Within LAK on r2SCAN geometries, a Zn atom (bonded to 4 O; 3.99 Å from the defect) at an O vacancy holding one H (charge -1; as H on metal; the missing O was bonded to 2 In, 1 Ga and 1 Zn; nearest metals In at 2.0 Å, In at 2.2 Å, Zn at 2.5 Å, Ga at 3.0 Å and Zn at 3.1 Å) in non-crystalline In–Ga–Zn oxide with [In]:[Ga]:[Zn] = 2:1:3 (remark: such values missed their lab check; a learned potential made the glass; metals trap two of the electrons, and in HSE06 such forms are almost never as stable as charge +1) is found to have a ⁶⁷Zn quadrupolar coupling constant C_Q of -15.3 MHz.
Within PBEsol on HSE06 geometries, a substitutional Mn impurity in diamond (carbon) (charge 0, spin 1/2, about D2d symmetry, nucleus: Mn with 12 C at 1.76 to 2.57 Å, part of the defect and with the most spin) (remark: not checked against measurements) is found to have a nuclear quadrupole coupling constant of ⁵⁵Mn of 75.8 MHz.
An O atom (bonded to 1 Si at 1.65 Å, 2 Hf at 2.35 to 2.54 Å and 1 Zr at 2.40 Å; bonded to the added Si; 4.1 Å into the orthorhombic Hf0.5Zr0.5O2 from the electrode's outer plane that the polarization points towards) at Si on Zr's site (3.5 Å into the orthorhombic Hf0.5Zr0.5O2 from the electrode's outer plane that the polarization points towards) in a stack of W(001)/o-Hf0.5Zr0.5O2/W(001) capacitor with an excess of 6.0 O/nm² was studied in PBEsol ΔSCF on r2SCAN geometries (remark: atoms' shifts narrowly missed their lab check; one small model of the interface; the stack has a lower, rebuilt form; atoms move off their sites; the oxide's binding energies are probably too high), where its O 1s core-electron binding energy (CEBE) from the Fermi level, with one-line calibration to experiment equals 532.35 eV.
The In recoil in ordered In0.5Ga0.5As (CuAu-ordered zinc blende structure, bonded to 4 As, 144-atom cell at 0 K, kicked about 3° off [-1-1-1], 67° from pointing at a bonded neighbour, on a line that passes 2.1 Å from the As atom 4.3 Å ahead, one trajectory after a recoil of 9.09 eV) was studied in r2SCAN molecular dynamics (remark: may be off, as a trajectory didn't conserve energy well), where its potential energy increase ΔU with respect to the ideal lattice after 73.68 fs equals 4.57 eV, its potential energy increase ΔU with respect to the ideal lattice after 113.23 fs equals 5.89 eV, its potential energy increase ΔU with respect to the ideal lattice after 165.73 fs equals 6.33 eV, its potential energy increase ΔU with respect to the ideal lattice after 248.23 fs equals 7.30 eV, its potential energy increase ΔU with respect to the ideal lattice after 375.73 fs equals 6.27 eV and its potential energy increase ΔU with respect to the ideal lattice after 563.23 fs equals 5.97 eV.
Within DFT (r2SCAN), Ni solute atom at the Σ3 (111) symmetric tilt grain boundary about [1-10] in fcc Rh (substituting for Rh 2.2 Å from the boundary plane, one solute atom per 0.75 nm²) (remark: this method missed its lab check) is found to have a segregation energy ΔE_seg from a bulk Rh substitutional site (negative if bound) of -0.05 eV.
InSb:P (F-43m, N_P = 4.5×10²⁰ cm⁻³, 3.12% of Sb sites) (periodic array of neutral dopants, at the undoped r2SCAN+rVV10 lattice, no spin-orbit coupling) was studied in TASK on r2SCAN geometries (remark: the same calculation in HSE06 missed its lab check), where its calculated ΔEg on doping (host-like band edges) equals -0.058 eV.
heavily sulfur-doped SiGe (F-43m, 1.5×10²¹ dopant atoms/cm³ on 6.25% of the germanium sites) (ordered alloy, periodic array of neutral dopants, at the undoped r2SCAN lattice, no spin-orbit coupling) was studied in HSE06 on r2SCAN geometries (remark: not checked against measurements), where its calculated undoped host band gap equals 1.091 eV.
Within DFT (r2SCAN), N at a vacancy trap on the Ta sublattice of TaSi2 (tantalum disilicide) (#180) (N next to 4 Si) (remark: not checked against measurements) is found to have a binding energy Eb between the vacancy and the N interstitial (zero-point vibrations omitted, positive if binding is favourable) of 0.98 eV and an E_bind(N_i–vacancy) incl. ZPE (attraction positive) of 1.00 eV.
the dissociation of adsorbed AlHF2 into adsorbed AlF2 and H on Pt(111) was studied in RPBE//rev-vdW-DF2 (remark: the saddle is mainly another motion than the bond's breaking; the top lies below the separated reactants or products), where its reaction barrier measured from the adsorbed reactant equals -0.01 eV and its transition-state energy relative to the gas-phase reactant equals -0.26 eV.
A C atom (bonded to 2 C and N) of intact adsorbed aniline on hydroxylated (0001) surface of α-Al2O3 with OH coverages of 5.1 nm⁻² (terminal) and 5.1 nm⁻² (bridging) (coverage 0.73 per nm²) was studied in r2SCAN+rVV10 (remark: at best metastable, as a reacted form is lower; a bond of the surface opens), where its interatomic distance between bonded C atoms equals 1.39 Å, its C-N bond distance equals 1.45 Å and its z coordinate relative to the highest non-hydrogen atom of the slab without adsorbate equals 1.0 Å.
Within B3LYP-D4/C-PCM, the first transition state for breaking the Si-N bond of the cluster SiF3-N(SiH3)2 (modelling silicon nitride) by acid hydrolysis with H3O⁺ in water (4 further explicit waters, etchant at 1 mol/L, associative path; at this point: Si-O forms) is found to have a d(Si–N) for the bond to the leaving group of 1.694 Å, an imag. freq. (abs. value) of 110 cm⁻¹, a length of the forming Si–O bond of 2.248 Å and an angle between the forming bond and the leaving-group bond of 89 °.
Within DFT (r2SCAN), an O atom (bonded to 3 In and 1 Ga; 3.21 Å from the defect) at interstitial H (charge +1; as a hydroxyl; nearest metals In at 2.5 Å, In at 2.6 Å, In at 2.8 Å, Ga at 2.8 Å and In at 3.1 Å) in indium gallium oxide (amorphous, 2 In per 1 Ga) (remark: not checked against measurements; a learned potential made the glass; without the cell's charged background, about 0.2 eV higher per unit of positive charge; with the core hole its sign may differ) is found to have an initial-state O 1s binding energy relative to the average for oxygen in the defect-free film of 0.10 eV and an initial-state ΔBE(O 1s) vs. the same atom without the defect of 0.14 eV.